Simulation summary

At the LDA level, a 2D form of CaSn₂O₃ [No. 62] (thickness of 2 layers) shows an electron affinity of 3.35 eV.
At the PBEsol level, Cu at the Ni position (site 3 of 4) in PdNi₇ [No. 166] (14.3% Cu-doped) shows a lattice constant a of 2.518 Å, a lattice constant c of 48.66 Å, a mean distance from the doped site to its 12 nearest neighbours of 2.501 Å and a change in volume per atom of 0.890 %.
At the mBEEF level, the (110) surface plane of potassium hexabromoosmate(IV) [No. 12] (t_film = 17.6 Å) shows a net magnetic moment of 0.22 μB per atom.
At the HSE06 level, MgPb₃S₃Se(010) [No. 8] (t_film = 4.1 Å) shows an electron affinity of 2.62 eV.
At the SG4 level, Au₂CuSn₃(110) [No. 63] (t_film = 8.3 Å) (remark: doubtful: it includes the strain energy of another functional's geometry) shows a surface energy of 0.86 J/m².
According to PET-OMAD-S (machine-learned potential), a neutral H interstitial in Ge₇Si₄C [No. 8] (36-atom cell, chemical potentials of the pure elements) has a formation energy of -0.63 eV.
At the HSEsol level, PtAu(100) [No. 65] (t_film = 8.3 Å) (remark: doubtful: it includes the strain energy of another functional's geometry) shows a surface energy of 2.08 J/m².
At the r2SCAN+rVV10 level, Ge substituting for Ga in InMn2GaO6 [R3] (1 in 4) shows a net spin moment of the cell of 33 μB and a largest spin moment on one atom of 4.123 μB.
According to r2SCAN+D3(BJ)-ATM+SOC, the (11-20) surface of Rb2NaIrBr6 [P-3m1] (11.0 Å film) (remark: doubtful: it includes the strain energy of another functional's geometry) has a surface energy of 0.20 J/m².
According to LDA, Pb₃SnSe₄(110) [No. 123] (t_film = 15.1 Å) (remark: doubtful: it includes the strain energy of another functional's geometry) has a surface energy of 0.25 J/m².
At the PET-OMat-S (machine-learned potential) level, InAgCu₆Ni₄Sn₄ [No. 12] shows a formation energy of -0.02 eV per atom.
According to PBEsol, Zr₂N₂Te [No. 194] has an elastic constant C33 of 212.3 GPa, an elastic constant C44 of 78.07 GPa, a Poisson's ratio (Hill average) of 0.301, a longitudinal speed of sound in a polycrystal of 5.770 km/s, a transverse speed of sound in a polycrystal of 3.080 km/s and an elastic Debye temperature of 403.9 K.
According to r²SCAN, a neutral H vacancy (12-fold site) in Ca4Mg3H14 [P-62m] (63-atom cell) has a theoretical widest gap near the Fermi level of 2.309 eV and a theoretical gap between filled and empty levels of 0.978 eV.
According to SevenNet-l3i5 (machine-learned potential), La substituting for Pu in PuIr2 [Fd-3m] (1 in 8) has a substitution energy of 0.03 eV.
According to optPBE-vdW, SrZn₃Ga₉ [No. 12] has a density of states within about 0.4 eV of the Fermi level of 0.348 states/eV per atom.
According to r2SCAN+SOC, Ta at the Sc position in delafossite ScCuO₂ [No. 166] (on 1 of 7 sublattice sites) (remark: doubtful: the moment doesn't fit the electron count, so bands are partly filled on this k-mesh) has a net spin moment of the cell of 0.847 μB, a largest spin moment on one atom of 0.626 μB and a largest orbital moment on one atom, in size of 0.035 μB.
At the PBEsol level, Mg₅YAg₆(001) [No. 10] (t_film = 21.3 Å) shows a surface energy of 0.96 J/m².
At the BEEF-vdW level, Zr₃Ti₃Sn₂ [No. 6] shows a density of states within about 0.4 eV of the Fermi level of 1.089 states/eV per atom and an energy of mixing from Ti3Sn and Zr3Sn in the Pmmn structure of 30.29 meV/atom.
According to rSCAN, RuAl₂(001) [No. 70] (t_film = 4.4 Å) (remark: doubtful) has a work function of 4.63 eV.
At the PBEsol level, Al₂B₄AsP₃Sb₂ [No. 8] (remark: doubtful) shows a mean electron effective mass of 0.44 electron masses.
According to PBEsol, a neutral Ra vacancy in Ra2Sn [Fm-3m] (24-atom cell) has a density of states within about 0.4 eV of the Fermi level of 0.800 states/eV per atom.
According to optB88-vdW, BaMn₂PAs(100) [No. 107] (t_film = 3.8 Å) (remark: doubtful: it includes the strain energy of another functional's geometry) has a surface energy of 1.34 J/m².
At the PBEsol level, a neutral Ti vacancy (site 3 of 3) in MgTi5 [P-6m2] (24-atom cell) shows a density of states within about 0.4 eV of the Fermi level of 1.266 states/eV per atom.
At the optPBE-vdW level, a neutral Zr antisite on the In site (site 1 of 2) in Zr₃In [No. 194] (zirconium-rich, 32 atoms/cell) (remark: doubtful: it includes the strain energy of another functional's geometry) shows a formation energy of 0.41 eV.
According to HSE06, Ba2TlNbO6 [R-3] has a theoretical widest gap near the Fermi level of 3.622 eV and a theoretical gap between filled and empty levels of 3.622 eV.
According to optB86b-vdW, RbKPtTe₂(100) [No. 44] (t_film = 10.0 Å) (remark: doubtful) has a work function of 3.61 eV.
According to PBEsol, Ba₃Lu₂O₆(101) [No. 139] (t_film = 8.4 Å) has an electron affinity of 1.44 eV.
At the SOGGA level, CuBSTe [I212121] shows a mean electron effective mass of 0.41 electron masses.
At the PET-OMat-S (machine-learned potential) level, Nb₃IrPt₂(101) [No. 123] (t_film = 5.5 Å) shows a surface energy of 2.22 J/m².
At the MACE-MPA-0 (machine-learned potential) level, Sn at the Cr position in Cr₂InTe₄ [No. 141] (on 1 of 8 sublattice sites) shows a substitution energy of 0.17 eV.
At the MS-B86bl level, a sheet of Pt2Se3Te [P21/m] (2 layers) shows a density of states within about 0.2 eV of the Fermi level of 0.235 states/eV per atom.
According to HSE06, chromium dibromide(001) [No. 136] (t_film = 7.5 Å) has a largest spin moment on one atom of 3.857 μB.